Calculated properties

Crystal & Symmetry & Case & Method & Remark & Result \\
\hline
molybdenite (MoS2) & P63/mmc & K substitutional on Mo & r²SCAN+rVV10 & this charge state isn't settled & Bader charge of the K atom (defect charge -1) 0.64 e \\
gas-phase ion-pair formation e⁻ + SeCl(OiPr) → SeCl⁻ + OiPr⁺ (rearranged) + e⁻ & - & - & ωB97M-V//ωB97X-D3(BJ) & not checked against measurements & thermochemical threshold energy at 0 K 5.53 eV \\
cubic Ir & Fm-3m & kink on the close-packed B-type step (triangular microfacet) on the (111) surface, 10-fold coordinated Ir site (neighbors within 3.25 Å) on vicinal (9 11 5) with 7.8 Å wide terraces and a kink–kink distance of 6.8 Å, no reconstruction & PBEsol & - & outward displacement from the bulk site (normal to the vicinal surface) 0.03 Å; mean change in its bond lengths from the bulk 0.0 %; centre of its occupied d states (relative to the Fermi level) -3.30 eV \\
reaction Ta(CH3C(CH2)(CH3)N)(N(CH3)2)3* → Ta(N(CH3)2)3* + CH3C(CH2)(CH3)N* on Al-terminated Al3Ta(110) & - & - & harmonic transition-state theory on r²SCAN+rVV10//rev-vdW-DF2 & the same calculation in rev-vdW-DF2 missed its lab check on barriers & log10 of the forward rate constant in s⁻¹ (200 °C) -11.4; log10 of the forward rate constant in s⁻¹ (300 °C) -7.0; log10 of the forward rate constant in s⁻¹ (400 °C) -4.0; log10 of the backward rate constant in s⁻¹ (300 °C, per site at unit coverages) -2.4 \\
vacuum-separated HfO2 (010) slab containing 6 cation layers and constructed from the monoclinic structure (space group P21/c) & - & with 1 adsorbed HCl per face in a 26 Å² surface unit cell & HSE06 on r²SCAN+rVV10 geometries & not checked against measurements; sensitive to the arrangement of H & magnitude of the difference between its faces' vacuum levels 0.00 eV; change in ionisation energy from the bare film (from the bulk band edge, mean of both faces) 0.07 eV \\
V_O + NH near the interface of a-SiO2 on a-InGaZnO4 (model no. 2) & - & 1.3 Å into the a-InGaZnO4 from interface 2 & r2SCAN & one site in one model; the glass itself may hold the carrier; includes a wider rearrangement of the stack; an unsure charge correction; its depth differs with its charge; the same calculation in HSE06 missed its lab check & transition level above valence band of amorphous InGaZnO4 (+3/+2) 0.23 eV \\
the gas-phase abstraction CoCl2 + CH3 → CoCl + CH3Cl & - & - & ωB97X-D3(BJ) & - & reaction entropy at 298 K and 1 bar -2.9 J/(mol K); zero-point contribution to the reaction enthalpy 18.2 kJ/mol \\
cubic ScNi & Pm-3m & J ⟂ [100] within the (001) surface plane, single crystal, Fuchs-Sondheimer-type diffuse surfaces with p = 0 & r²SCAN + a Boltzmann size-effect model & not checked against measurements; its bulk resistivity comes from a calculation that missed its lab check & thin-film resistivity at 295 K (5 nm thick) 12.0 μΩ cm; thin-film resistivity at 295 K (10 nm thick) 10.3 μΩ cm; thin-film resistivity at 295 K (20 nm thick) 9.30 μΩ cm \\
α-GaN & - & Co substitutional on Ga, spin state with total moment 5 μB for defect charge +1 and 4 μB for defect charge 0 & HSE06 & such energies were too low in their lab check & vertical emission energy if radiative (electron capture at charge +1) 2.71 eV; vertical photoionization energy (hole release from charge +1) 0.51 eV \\
cubic Cu & Fm-3m & suspended (111)-oriented film, 1.86 nm in thickness,, 9 layers of atoms, upper face decorated with ordered oxygen adatoms (9 nm⁻²), J ∥ [10-1], T = 300 K & r2SCAN & not checked against measurements; magnetic here, unlike the bulk, perhaps spuriously; functionals differ widely on its moments & ballistic conductance per width (Fermi level shifted by -0.2 eV) 19.1 G₀/nm; ballistic conductance per width (Fermi level shifted by -0.1 eV) 19.9 G₀/nm; ballistic conductance per width (Fermi level shifted by +0.1 eV) 18.9 G₀/nm; ballistic conductance per width (Fermi level shifted by +0.2 eV) 19.0 G₀/nm \\
HfO2/SiO2 (IL)/Si(001) & - & O atom (bonded to 2 Si at 1.61 to 1.64 Å with an angle of 147°; 2.6 Å into the amorphous SiO2 from the Si/SiO2 interface at the channel's lower face) in a stack & r²SCAN ΔSCF on HSE06 geometries & atoms' shifts narrowly missed their lab check; one small model of the interface & core-level O 1s binding-energy shift (relative to the mean line inside the amorphous SiO2 on the channel's upper face) -0.01 eV \\
monoclinic ZrO2 & P21/c & interstitial C, charge -1, spin 1/2, about C1 symmetry, nucleus: O with 3 Zr at 2.06 to 2.10 Å, 3.58 Å from the atom with the most spin & DD-PBE0 on HSE06 geometries & this charge is never the stable one & isotropic ¹⁷O hyperfine coupling a -4.48 MHz; axial ¹⁷O hyperfine coupling b (A∥ = a + 2b) -2.98 MHz; quadrupole coupling eQVzz/h of ¹⁷O -1.02 MHz; net spin on the atom (in its Voronoi cell) 0.019 electrons \\
the Σ37 (610)[001] symmetric tilt grain boundary in bcc W & - & - & r2SCAN & not checked against measurements & work of separation 6.07 J/m² \\
polar orthorhombic ZrO2 (space group 29) with cation-site Ba at 3.12% and compensating O vacancies on 1.56% of the O sublattice & - & (111)-oriented film at 0% epitaxial strain, biaxial, one Zr31BaO63 special quasirandom structure, uniform switching in which polar layers become spacers and vice versa & HSE06 on r²SCAN+rVV10 geometries & - & theoretical band gap (at the transition state) 5.36 eV \\
CHC adsorbed on the Al-terminated Al3Ti(110) surface & - & - & rev-vdW-DF2 & - & net Bader charge on the adsorbate -2.92 e; work function change on adsorption (one adsorbate per 1.4 nm²) -0.10 eV; highest harmonic wavenumber of the adsorbate 2956 cm-1 \\
p(2×2) asymmetric-dimer reconstruction of clean Ge(100) & - & Hf atom (in C9H24HfN3; bonded to 3 N, and to 2 Ge of the surface) of the adsorbed product of the step Hf(NEtMe)4 → Hf(NEtMe)3* + NEtMe*, surface coverage 0.78 nm⁻² & HSE06 ΔSCF on r²SCAN+rVV10 geometries & not checked against measurements; the product may have lower forms; less sure, as electrons probably drifted into a level that the hole pulls down; less sure for a transition metal in a compound & core-level Hf 4f7/2 binding-energy shift (relative to Hf bonded to 4 N in gaseous Hf(NEtMe)4) 0.58 eV \\
gaseous BiMe & - & name: methylbismuth & PBE0-D3(BJ)//ωB97X-D3(BJ) & not checked against measurements & vertical ionization energy 7.53 eV; vertical electron affinity 0.94 eV; adiabatic electron affinity 1.02 eV; anion vertical detachment energy 0.99 eV \\
acidic hydrolysis of SiH(SiH3)2–F (a cluster model for Si after halogen-based etching) at its Si–F bond by H3O⁺ in water & - & with 3 extra explicit water molecules and 1 M etchant, via an associative route & PBE0-D3(BJ)/SMD//B3LYP-D4 & this method missed its lab check; no saddle was found, so a constrained structure stands in for it; probably too high, as the hydronium must stay beside the bond & Gibbs energy of the first transition state relative to the separated reactants (Si-O forms, 25 °C) 73.6 kJ/mol \\
reaction [Si(C6H4O2)(OH)3]⁻(aq) ⇌ [SiO(C6H4O2)(OH)2]²⁻(aq) + H⁺(aq) & - & ligand, in any protonation state: catecholate & LC-ωPBE-D3(BJ)/SMD//B3LYP-D4 with no outer waters and a literature proton hydration energy & the same calculation in ωB97M-V/SMD missed its lab check; the method's mean absolute error on like measurements is 4.1 log units & pKa at 25 °C 23.3 \\
TiN(001)/monoclinic HfO2(010)/TiN(001) capacitor with excess oxygen (3.7 atoms/nm²) & - & Nb on Hf's site (2.9 Å into the monoclinic HfO2(010) from the electrode's outer plane; nearest its centre are Nb at 0.0 Å, O at 1.8 Å and O at 1.9 Å) in a stack & PBEsol on r²SCAN geometries & atoms' shifts narrowly missed their lab check; one small model of the interface & initial-state O 1s binding-energy shift caused by the defect (one atom 1.8 Å from the defect's centre) 0.56 eV; initial-state O 1s binding-energy shift caused by the defect (one atom 1.9 Å from the defect's centre) 0.40 eV; initial-state O 1s binding-energy shift caused by the defect (one atom 2.0 Å from the defect's centre) 0.31 eV; initial-state O 1s binding-energy shift caused by the defect (one atom 2.1 Å from the defect's centre) 0.19 eV; initial-state O 1s binding-energy shift caused by the defect (mean over 2 atoms 2.2 Å from the defect's centre) 0.04 eV; initial-state N 1s binding-energy shift caused by the defect (one atom 3.2 Å from the defect's centre) -0.06 eV \\
Ti-doped t-Hf0.5Zr0.5O2 (P42/nmc, 6.25% Ti on cation sites) & - & in-plane lattice fixed to the polar phase's (001) plane at -3% biaxial strain, most stable orientation of this phase, one Hf15Zr15Ti2O64 special quasirandom structure & r2SCAN & the same calculation in r2SCAN+rVV10 missed its lab check; the tetragonal cell has distorted in this method & energy relative to the polar Pca21 film 4.6 meV per formula unit \\
an extra Ru atom in amorphous AlN & - & charge 0, mean over cells' lowest sites & PBEsol on r²SCAN geometries & not checked against measurements; a learned potential made the glass & solution energy (against bulk Ru) 2.88 eV; solution energy (against a free Ru atom) -4.89 eV \\
bare Mo(110) & - & reaction MoO2Cl2 → MoO2Cl* + Cl* at a full inhibitor layer of butylamine (bound by BuNH2 → C4H10N* + ½ H2; 5.9 per nm²), 1.54 nm² cell & r²SCAN+rVV10 & not checked against measurements; the inhibitors move aside, over an unknown barrier & reaction energy (from the separated reactants to the adsorbed products) -3.00 eV \\
dissociation of adsorbed AlClI3 into adsorbed AlI3 and Cl on the Al/Co-terminated CoAl(110) surface & - & - & r²SCAN+rVV10//rev-vdW-DF2 & this method puts whole depositions too far uphill; an adsorbate has partly split; the slab's lower magnetic state isn't used & reaction energy (each species adsorbed separately) -1.15 eV \\
the reaction Ni(tmeda)Cl* → NiCl* + tmeda* on Si-terminated NiSi2(111) & - & tmeda: tetramethylethylenediamine & harmonic transition-state theory on rev-vdW-DF2 & this method missed its lab check on barriers; the barrier may be far too high, as the path may not begin at the reactant's lowest pose & log10 of the forward rate constant in s⁻¹ (200 °C) 5.4; log10 of the forward rate constant in s⁻¹ (300 °C) 6.7; log10 of the forward rate constant in s⁻¹ (400 °C) 7.6; log10 of the backward rate constant in s⁻¹ (300 °C, per site at unit coverages) 5.3 \\
amorphous InGaZnO4 of low density (5.24 g/cm³) & - & O atom (bonded to 3 In; to 4 In without the defect; 3.60 Å from the defect) at an O vacancy holding one H (charge -1; as H on metal; the missing O was bonded to 2 In and 1 Zn; nearest metals In at 1.6 Å, In at 1.8 Å, Zn at 2.2 Å, Zn at 2.6 Å and In at 3.4 Å) & HSE06 on r²SCAN geometries & such values missed their lab check; a learned potential made the glass; metals trap two of the electrons, and in HSE06 such forms are almost never as stable as charge +1 & quadrupole coupling C_Q of ¹⁷O 5.11 MHz \\
amorphous In-Ga-Zn oxide (In:Ga:Zn = 3:1:2) & - & O atom (neighbours Zn at 1.95 Å (which has 4 O), In at 2.03 Å (5 O), In at 2.09 Å (5 O)), defect-free, quenched sample 4, rearranged to a lower form, 1 eV broadening, energy scale calibrated to ZnO's measured peak & r²SCAN with a full core hole & not checked against measurements; a learned potential made the glass & peak cross-section of the O K-edge absorption (1st of 3 peaks) 0.89 Mb; peak cross-section of the O K-edge absorption (2nd of 3 peaks) 0.93 Mb; peak cross-section of the O K-edge absorption (3rd of 3 peaks) 0.48 Mb \\
cubic MgO & Fm-3m & pure shear stress on the (001) plane in the [100] direction & PBEsol & the same calculation in r2SCAN missed its lab check & ideal shear strength (first peak of the true stress) 27.2 GPa \\
initially unpassivated NiAl(110) with iodine adsorbed to an areal density of 8.7 atoms/nm² & - & 0.92 nm² slab cell & RPBE//r²SCAN+rVV10 & a rebuilt layer, which a real surface needn't reach; r2SCAN+rVV10 missed its lab check on level shifts & work function 4.88 eV; change in work function from the unmodified surface 0.26 eV \\
freestanding Hf0.5Zr0.5O2 membrane with (101) faces and 8 cation layers, derived from the polar oIII polymorph (Pca2_1) & - & P along c, Hf and Zr ordered on alternate planes, F substituted for 3 O per 37 Å² on each face, 2 F per O removed & r²SCAN+rVV10 & not checked against measurements & change from the bulk in the spacing between cation layers 1 and 2 (counted from the polarization's positive face) -5.2 %; change from the bulk in the spacing between cation layers 2 and 3 (counted from the polarization's positive face) 15.8 %; change from the bulk in the spacing between cation layers 3 and 4 (counted from the polarization's positive face) -4.4 %; change from the bulk in the spacing between cation layers 4 and 5 (counted from the polarization's positive face) 0.9 %; change from the bulk in the spacing between cation layers 5 and 6 (counted from the polarization's positive face) 3.9 %; change from the bulk in the spacing between cation layers 6 and 7 (counted from the polarization's positive face) 3.0 % \\
an isolated pair of neutral C and Se atoms & - & lowest electronic state found, classical scattering by the repulsive part of the potential, by centre-of-mass energy & scalar-relativistic LDA & not checked against measurements & momentum-transfer cross section (at 100 eV) 2.32 Å²; momentum-transfer cross section (at 300 eV) 1.30 Å²; momentum-transfer cross section (at 1000 eV) 0.591 Å²; momentum-transfer cross section (at 3000 eV) 0.249 Å² \\
Mg-doped wurtzite ZnO with Mg on 66.7% of cation sites & - & (0001)-oriented film at +2% epitaxial strain, biaxial, one Mg32Zn16O48 special quasirandom structure, uniform switching through the hexagonal layered (h-BN-type) phase & PBEsol & - & spontaneous polarization (half the charge switched along c) 66.9 μC/cm² \\